With rev-vdW-DF2//r2SCAN+rVV10, we obtain for the reaction Zr-O-H* + InMe3 → Zr-O-InMe2* + CH4 (next cycle's ligand exchange; following O-H* + ZrCl4 → O-ZrCl3* + HCl and then O-ZrCl3* + H2O → O-ZrCl2(OH)* + HCl and then O-ZrCl2(OH)* + H2O → O-ZrCl(OH)2* + HCl and then O-ZrCl(OH)2* + H2O → O-Zr(OH)3* + HCl; the grafted Zr is bonded to one O and one OH of the surface) on OH-terminated α-cristobalite SiO2(101) with 4.9 OH nm⁻² as single silanols (cell area 1.63 nm²) (remark: not checked against measurements) an adsorption energy before reaction (negative if bound) of -0.75 eV.